Simulation summary

According to DFT (PBEsol), the Rh vacancy on Si-terminated B20 RhSi(110) (ideal surface with the energetically preferred termination) (remark: not checked against measurements) has an effective formation energy with chemical potentials set by the stoichiometric bulk crystal at 300 °C of 0.80 eV.

According to DFT (PBEsol), the Ru adatom on Al-terminated Os2Al3-type Ru2Al3(101) (ideal cut, lowest-energy termination) (remark: not checked against measurements; its lowest form is Ru on Al's site plus Al adatom; uses lower magnetic states in which it wasn't relaxed; this ideal face wouldn't be stable in equilibrium) has an effective formation energy with chemical potentials set by the stoichiometric bulk crystal at 300 °C of 1.35 eV.

At the RPBE level, the Ni atom adsorbed on Ni–Si-terminated L12-Ni3Si(100) (terminating atoms displaced, lowest energy found at the periodicity of the truncated bulk) (remark: not checked against measurements; uses lower magnetic states in which it wasn't relaxed) shows an effective formation energy with chemical potentials set by the stoichiometric bulk crystal at 300 °C of 0.55 eV.

According to DFT (PBEsol), Ni-Si divacancy in NiSi (Pnma) (remark: the same calculation in r2SCAN missed its lab check on diffusion in compounds) has an effective defect formation energy in the stoichiometric compound at 300 °C of 2.58 eV.

According to DFT (r2SCAN), a missing silicon atom (V(Si)) in orthorhombic TiSi (titanium monosilicide) (Pnma) (remark: this method missed its lab check on diffusion in compounds; uses lower magnetic states in which it wasn't relaxed) has an effective defect formation energy in the stoichiometric compound at 300 °C of 2.31 eV.

At the RPBE level, a missing palladium atom (V(Pd)) in cubic Al1 Pd1 (P2_13) (remark: the same calculation in r2SCAN missed its lab check on diffusion in compounds) shows an effective defect formation energy in the stoichiometric compound at 300 °C of 1.48 eV.

At the RPBE level, the silicon self-interstitial (Si(i)) in orthorhombic ZrSi (zirconium monosilicide) (Cmcm) (remark: not checked against measurements) shows an effective defect formation energy in the stoichiometric compound at 300 °C of 4.35 eV.

At the DFT (PBEsol) level, the Ru adatom on Si-terminated CsCl-type RuSi(111) (ideal cut, lowest-energy termination) (remark: not checked against measurements; this ideal face wouldn't be stable in equilibrium) shows an effective formation energy with chemical potentials set by the stoichiometric bulk crystal at 300 °C of 1.19 eV.

At the DFT (r2SCAN) level, a single Al vacancy at the Al-terminated C2/m-CuAl(11-1) surface (surface atoms shifted to the lowest-energy configuration found at the cut's own periodicity, cell setting with β = 125°) (remark: not checked against measurements; its lowest form is Al vacancy plus Al on Cu's site plus Cu on Al's site; another, rearranged cut of this plane is lower; this form of the face wouldn't be stable in equilibrium) shows an effective formation energy with chemical potentials set by the stoichiometric bulk crystal at 300 °C of 0.40 eV.

At the DFT (r2SCAN) level, the Si adatom on a C54 TiSi2(011) slab terminated by Si atoms (top atoms shifted to the lowest form found in the cut's own cell, with a the shortest axis and c the longest) (remark: not checked against measurements; its lowest form is Si vacancy plus 2 × Si adatom; this form of the face wouldn't be stable in equilibrium) shows an effective formation energy with chemical potentials set by the stoichiometric bulk crystal at 300 °C of -0.51 eV.

According to DFT (PBEsol), Si surface vacancy on C49 ZrSi2(130) (Si-terminated) (ideal surface with the energetically preferred termination) (remark: not checked against measurements; this ideal face wouldn't be stable in equilibrium) has an effective formation energy with chemical potentials set by the stoichiometric bulk crystal at 300 °C of -0.15 eV.

According to DFT (PBEsol), the Al3Ta(001) surface Al vacancy (D022, Al-terminated) (ideal surface with the energetically preferred termination) (remark: not checked against measurements; this ideal face wouldn't be stable in equilibrium) has an effective formation energy with chemical potentials set by the stoichiometric bulk crystal at 300 °C of 0.03 eV.